Calculated properties

Q: What does PET-OMAD-S (machine-learned potential) give for Mg4NSbCl2 (No. 119) (remark: without LO-TO splitting)?
A: The highest optical phonon frequency at Γ is 656 cm⁻¹.

Task: estimate the optB88-vdW result for TiMoS4 (P-6m2) (on the lattice of WMoS4) (remark: doubtful).
Answer: near-Fermi-level density of states (DOS, window half-width ≈ 0.2 eV) 0.142 states/eV per atom

Task: estimate the PBEsol result for ordered GaP0.75As0.25 (No. 38) (+2.25% uniaxial strain along [100]).
Answer: mean atomic volume 21.0 Å^3/atom

Q: What does PET-OMat-S (machine-learned potential) give for the cobalt boride Co4B3 (No. 15) (-0.5% uniaxial strain along [001])?
A: The energy difference ΔE with respect to the unstrained lattice is 0.169 meV/atom and the stress along the uniaxial loading direction (positive for tension) is -1.357 GPa.

Q: What does PBEsol give for the Fe-Co-Ni compound Fe2CoNi (No. 10) (-2% uniaxial strain along [010])?
A: The unit cell dimension a is 2.414 Å, the unit cell dimension b is 3.852 Å, the unit-cell parameter c is 4.790 Å, the ρ is 8.757 g/cm³, the mean nearest-neighbor separation is 2.396 Å and the shortest Ni nearest-neighbour distance is 2.414 Å.

Task: estimate the PBE result for the copper gallium aluminum oxide Cu2GaAlO4 (No. 12) (-1.5% biaxial strain in the (001) plane).
Answer: longest Ga bond length in the first coordination shell 2.022 Å

Task: estimate the PBE result for ordered Hg0.5Zn0.5Se (No. 156).
Answer: bulk modulus K 47 GPa

Task: estimate the PBEsol result for the indium aluminum gallium oxide InAlGa2O6 (No. 8).
Answer: theoretical VBM–CBM gap 2.06 eV